{"compound": "CuSbTe2", "space_group": "C2/m", "method": "r²SCAN+rVV10", "bulk modulus B0 [GPa]": 34}
{"compound": "spinel MnRh2O4", "method": "HSE06", "V/N [Å3/atom]": 11}